According to r2SCAN+D4, 1T-ZrS2 (#164) has a theoretical density of 3.71 g/cm³ and an E_hull (compound itself excluded from the hull) of -57 meV/atom. Measurements on it find a density of 3.82 g/cm³ (hexagonal, theoretical density).
At the r2SCAN level, interstitial N in Pd5Ge2 (C2/c) shows a relaxation volume of one N interstitial of 6.3 Å3 and a change in total magnetization of the cell upon insertion of one N atom of 0.00 Bohr magnetons.